{"formula": "ZnGaInO4", "case": "primary O recoil, layered, Ga/Zn-ordered structure, axes b < a < c, bonded to 3 In and 1 Zn, 182-atom cell at 0 K, kicked along [0.54 -0.85 1], 38° from pointing at a bonded neighbour, on a line that passes 0.7 Å from the O atom 4.7 Å ahead, one trajectory after a recoil of 18.8 eV", "xc": "r²SCAN molecular dynamics", "remark": "may be off, as a trajectory didn't conserve energy well", "potential energy increase ΔU with respect to the ideal lattice after 2.99 fs [eV]": 1.55, "potential energy increase ΔU with respect to the ideal lattice after 3.74 fs [eV]": 2.45, "potential energy increase ΔU with respect to the ideal lattice after 6.04 fs [eV]": 6.15, "potential energy increase ΔU with respect to the ideal lattice after 8.54 fs [eV]": 8.74, "potential energy increase ΔU with respect to the ideal lattice after 12.49 fs [eV]": 7.31, "potential energy increase ΔU with respect to the ideal lattice after 18.91 fs [eV]": 7.89}